Calculated properties

Compound & Space group & Functional & Bulk modulus B [GPa] \\
\hline
Li6Pt2Cu & R-3m, No. 166 & r²SCAN & 63 \\
PbSn9O20 & P2/c, No. 13 & r2SCAN+rVV10 & 195 \\